trigonal Ga2Al4PAs5 in P3m1, No. 156 by PBEsol → lowest zone-centre optic mode frequency (negative when imaginary) 41.02 cm^-1